Computed values

## SnW2S3Se3 (Cm), +0.8% biaxial strain in the (001) plane
rVV10 results
cell volume per atom: 22.3 Å^3/atom

## In3AlAsSb3 (Amm2)
PET-MAD-S 1.6 (machine-learned potential) results
modulus of rigidity (Hill average): 21.39 GPa
Young's modulus E in the Hill approximation: 55.73 GPa
Poisson's ratio νH in the Hill approximation: 0.303
Vickers hardness HV from an empirical formula: 3.230 GPa
speed of sound (longitudinal, polycrystalline): 3.783 km s⁻¹
polycrystalline shear wave velocity: 2.012 km s⁻¹

## MgGeP2 (I-42d), -1% biaxial strain in the (100) plane
HISS+SOC results
remark: without LO-TO splitting
highest phonon wavenumber at q = 0 (without LO–TO splitting): 412 cm⁻¹

## CdCu2SiS4 (Pmn2_1), +1.5% uniaxial strain along [010], other dimensions held
GGA-PBEsol results
remark: doubtful
low-frequency dielectric constant: 10.2